Computed values

bixbyite In2O3 in Ia-3, point defect H_i^{0}, periodic cell with 40 atoms
functional: PBE+D3
calculated widest gap near the Fermi level: 0.785 eV
calculated gap between filled and empty levels: 0.000 eV
lab value: undoped In2O3 (Ia-3): band gap = 2.89 eV

CsKH2F4 in I422, point defect Ca_K, 1/4 substitution
functional: SevenNet-0 (machine-learned potential)
substitution energy: -1.62 eV